Task: estimate the DFT-r2SCAN result for PdCo$_4$Fe [P6/mmm].
Answer: calculated electronic band gap 0.0 eV

Q: What does SCAN0 give for Zn$_3$Hg$_3$S$_2$Se$_4$ [P3m1]?
A: The calculated electronic band gap is 1.4 eV.

Q: What does DFT-HSE06 give for KIBr2 [R-3m]?
A: The calculated electronic band gap is 2.9 eV.

Q: What does DFT-HSE06 give for Hf2Zr2Pt3Au [Amm2]?
A: The calculated electronic band gap is 0.0 eV.